## NiAs-type CrTe (P63/mmc), (10-10) surface, 10.5 Å film
DFT-PBE results
remark: doubtful: it includes the strain energy of another functional's geometry
surface energy γ: 0.40 J/m^2

## CuNbZrLi(010) (Pmm2), 19.5 Å thin film
DFT-PBE results
surface energy γ: 1.35 J/m^2

## PdNiGe2 (Pmn21), (010) surface, 11.2 Å film
DFT-PBE results
surface energy γ: 1.37 J/m^2

## B1 lead monosulfide(001), 9.0 Å thin film
DFT-PBE results
surface energy γ: 0.24 J/m^2

## 3C-gallium monophosphide(110), 7.8 Å thin film
DFT-PBEsol results
surface energy γ: 0.86 J/m^2
lab value: surface energy 0.94 J/m² ((110) face, fracture energy, fracture experiments)

## TiCrC2 (R-3m), (11-20) surface, 4.4 Å film
DFT-PBEsol results
remark: doubtful
surface energy γ: 3.26 J/m^2

## B1 cadmium(II) selenide(001), 11.5 Å thin film
DFT-PBE results
surface energy γ: 0.20 J/m^2

## Si2CN4(100) (Aea2), 11.0 Å thin film
non-SCC DFTB (tight binding) results
surface energy γ: 0.61 J/m^2

## PbCdTe2 (R-3m), (11-20) surface, 4.4 Å film
r²SCAN+SOC results
remark: doubtful: it includes the strain energy of another functional's geometry
surface energy γ: 0.12 J/m^2

## SnGeSTe(010) (Cm), 8.4 Å thin film
PET-MAD-S 1.6 (machine-learned potential) results
surface energy γ: 0.29 J/m^2

## gamma-magnesium silver antimonide(110), 9.2 Å thin film
PBE+D3(BJ) results
remark: doubtful: it includes the strain energy of another functional's geometry
surface energy γ: 0.96 J/m^2

## delta-SnAu(10-10) (P63/mmc), 18.8 Å thin film
DFT (LDA) results
remark: doubtful: it includes the strain energy of another functional's geometry
surface energy γ: 0.88 J/m^2

## TlCuSe2(110) (I-42d), 6.2 Å thin film
DFT-r2SCAN results
surface energy γ: 0.35 J/m^2

## face-centered cubic palladium(111), 13.4 Å thin film
DFT-PBEsol results
surface energy γ: 1.68 J/m^2
lab value: Pd (fcc, Fm-3m): mean surface energy 2.1 J/m²

## rocksalt lanthanum monoselenide(001) (Fm-3m), 15.3 Å thin film
MACE-MPA-0 (machine-learned potential) results
surface energy γ: 0.46 J/m^2

## wurtzite indium monoarsenide(11-20) (P63mc), 6.5 Å thin film
PBE+D3(BJ) results
remark: doubtful: it includes the strain energy of another functional's geometry
surface energy γ: 0.61 J/m^2
lab value: InAs (F-43m): surface energy 0.43 J/m² (single crystal, (110) face, indentation)

## wurtzite indium monoantimonide(10-10), 11.9 Å thin film
WC results
remark: doubtful: it includes the strain energy of another functional's geometry
surface energy γ: 0.40 J/m^2

## LaO (Fm-3m), (110) surface, 9.0 Å film
DFT-PBEsol results
surface energy γ: 1.49 J/m^2

## Nb5TaN6(10-10) (P-62m), 4.4 Å thin film
RPBE results
remark: doubtful: it includes the strain energy of another functional's geometry
surface energy γ: 2.81 J/m^2

## YCu (Pm-3m), (110) surface, 12.1 Å film
DFT-r2SCAN results
remark: doubtful: it includes the strain energy of another functional's geometry
surface energy γ: 1.16 J/m^2

## AgCo(11-20) (P-6m2), 8.1 Å thin film
MACE-MPA-0 (machine-learned potential) results
surface energy γ: 0.74 J/m^2

## Ca2N (R-3m), (11-20) surface, 7.1 Å film
DFT-r2SCAN results
remark: doubtful: it includes the strain energy of another functional's geometry
surface energy γ: 0.91 J/m^2

## B20 manganese silicide(001), 6.7 Å thin film
DFT (LDA) results
surface energy γ: 2.77 J/m^2

## FeB-type zirconium monosilicide(100), 7.0 Å thin film
DFT-PBE results
surface energy γ: 2.30 J/m^2